Simulation summary

Ag2AuSbSe4 [I-4] / r²SCAN+rVV10 / Vzz(Au): -3.58 ×10²¹ V/m² / Au quadrupolar asymmetry parameter ηQ: 0.00 / magnitude of the Au quadrupole coupling constant: 47.4 MHz / highest nuclear quadrupole resonance frequency of gold: 23.7 MHz
La3Os [Pnma] / r2SCAN / Vzz(Os): 28.2 ×10²¹ V/m² / Os quadrupolar asymmetry parameter ηQ: 0.23 / magnitude of the Os quadrupole coupling constant: 586 MHz / highest nuclear quadrupole resonance frequency of osmium: 296 MHz
double perovskite FeIrO6Sr2 [#12] / r²SCAN+U / Vzz(Ir): 0.54 ×10²¹ V/m² / Ir quadrupolar asymmetry parameter ηQ: 0.12 / magnitude of the Ir quadrupole coupling constant: 10.6 MHz / highest nuclear quadrupole resonance frequency of iridium: 5.30 MHz
CuInPdPt [#119] / r2SCAN / Vzz(Pt): 14.0 ×10²¹ V/m² / Pt quadrupolar asymmetry parameter ηQ: 0.00
Gd3Au3Bi4 [I-43d] / r²SCAN+rVV10 / Vzz(Au): 0.124 ×10²¹ V/m² / Au quadrupolar asymmetry parameter ηQ: 0.36
MgPt2Sn2 [#12] / r2SCAN / Vzz(Pt): -22.5 ×10²¹ V/m² / Pt quadrupolar asymmetry parameter ηQ: 0.23
La6AuTe5 [C2/m] / r²SCAN+rVV10 / Vzz(Au): -7.86 ×10²¹ V/m² / Au quadrupolar asymmetry parameter ηQ: 0.07 / magnitude of the Au quadrupole coupling constant: 104 MHz / highest nuclear quadrupole resonance frequency of gold: 52.0 MHz
PtRh4V [#65] / r2SCAN / Vzz(Pt): -5.71 ×10²¹ V/m² / Pt quadrupolar asymmetry parameter ηQ: 0.73
CdF12Hg4 [#139] / r2SCAN / Vzz(Hg): -8.85 ×10²¹ V/m² / Hg quadrupolar asymmetry parameter ηQ: 0.26 / magnitude of the Hg quadrupole coupling constant: 82.8 MHz / highest nuclear quadrupole resonance frequency of mercury: 41.9 MHz
MoPt5 [Cmmm] / r2SCAN / Vzz(Mo): 0.49 ×10²¹ V/m² / Mo quadrupolar asymmetry parameter ηQ: 0.90 / magnitude of the Mo quadrupole coupling constant: 0.262 MHz / highest nuclear quadrupole resonance frequency of molybdenum: 0.070 MHz
BaCa3Ir [#194] / r2SCAN / Vzz(Ir): -20.9 ×10²¹ V/m² / Ir quadrupolar asymmetry parameter ηQ: 0.00 / magnitude of the Ir quadrupole coupling constant: 412 MHz / highest nuclear quadrupole resonance frequency of iridium: 206 MHz
NiPt2Sc3 [#123] / r2SCAN / Vzz(Pt): -3.16 ×10²¹ V/m² / Pt quadrupolar asymmetry parameter ηQ: 0.00
Cl9Hg2MnRb3 [#164] / r²SCAN+U+rVV10 / Vzz(Hg): -0.41 ×10²¹ V/m² / Hg quadrupolar asymmetry parameter ηQ: 0.38 / magnitude of the Hg quadrupole coupling constant: 3.80 MHz / highest nuclear quadrupole resonance frequency of mercury: 1.94 MHz
AuFeMn2N [#123] / r2SCAN / Vzz(Au): -1.58 ×10²¹ V/m² / Au quadrupolar asymmetry parameter ηQ: 0.00 / magnitude of the Au quadrupole coupling constant: 20.8 MHz / highest nuclear quadrupole resonance frequency of gold: 10.4 MHz
IrPdZnZr [#119] / r2SCAN / Vzz(Ir): 2.89 ×10²¹ V/m² / Ir quadrupolar asymmetry parameter ηQ: 0.00
NdAuGe [P63mc] / r2SCAN / Vzz(Au): 36.8 ×10²¹ V/m² / Au quadrupolar asymmetry parameter ηQ: 0.00 / magnitude of the Au quadrupole coupling constant: 487 MHz / highest nuclear quadrupole resonance frequency of gold: 243 MHz